| compound | space group | case | theory | remark | result |
|---|---|---|---|---|---|
| Ga4Al3P4As3 | R3m | - | HSE06 | - | calculated width of the largest electronic gap close to EF 1.976 eV; calculated energy gap between occupied and unoccupied states 1.976 eV |
| AgAlSe2O8 | C2/m | Ta substituting for Se, 1 in 8 | HSE06 | - | calculated width of the largest electronic gap close to EF 2.654 eV; calculated energy gap between occupied and unoccupied states 0.700 eV; net μ_spin per cell 1 μB; maximum atom-resolved spin moment 0.508 μB |
| ilmenite-type NiTiO3 | - | Sc substitutional on Ni (Sc_Ni), 25% Sc | r²SCAN-L | not the ground state | calculated width of the largest electronic gap close to EF 1.599 eV; calculated energy gap between occupied and unoccupied states 0.000 eV |
| Zr6PS9Te2 | - | 2D slab, far pair | HSE06 | - | calculated width of the largest electronic gap close to EF 1.415 eV; calculated energy gap between occupied and unoccupied states 1.415 eV |
| RuAsSe | P2_1 | - | HSE06 | - | calculated width of the largest electronic gap close to EF 1.695 eV; calculated energy gap between occupied and unoccupied states 1.695 eV |
| SrAgTeF | P4/nmm | Bi substitutional on Te (Bi_Te), 1 in 8 | WC | - | calculated width of the largest electronic gap close to EF 0.853 eV; calculated energy gap between occupied and unoccupied states 0.000 eV |
| YInSe3 | P3m1 | neutral Se vacancy (next to 1 In), 35-atom cell | evGW@r²SCAN | - | calculated width of the largest electronic gap close to EF 2.359 eV; calculated energy gap between occupied and unoccupied states 2.359 eV |
| Ca2Ta2O7 | C2/m | Nb substituting for Ta, 1 in 6 | SG4 | - | calculated width of the largest electronic gap close to EF 4.271 eV; calculated energy gap between occupied and unoccupied states 4.271 eV |
| SrNi2V2O8 | R-3 | neutral Ni vacancy defect (Va_Ni), 52-atom cell | HSE06 | - | calculated width of the largest electronic gap close to EF 2.581 eV; calculated energy gap between occupied and unoccupied states 0.122 eV; net μ_spin per cell 0.000 μB; maximum atom-resolved spin moment 1.722 μB |
| ZrPtSe4 | C2/m | P substitutional on Se (P_Se) (next to 3 Pt), 1 in 24 | r2SCAN | - | calculated width of the largest electronic gap close to EF 0.556 eV; calculated energy gap between occupied and unoccupied states 0.000 eV |
| In3GaN4 | P-4m2 | neutral In vacancy defect (Vac_In) (site 1 of 2), 32-atom cell | HSE06 | - | calculated width of the largest electronic gap close to EF 0.739 eV; calculated energy gap between occupied and unoccupied states 0.739 eV; net μ_spin per cell 3 μB; maximum atom-resolved spin moment 0.743 μB |
| In3GaTe2Se2 | R3m | neutral Te vacancy (site 1 of 2), 32-atom cell | HSE06+D3(BJ) | - | calculated width of the largest electronic gap close to EF 0.714 eV; calculated energy gap between occupied and unoccupied states 0.714 eV |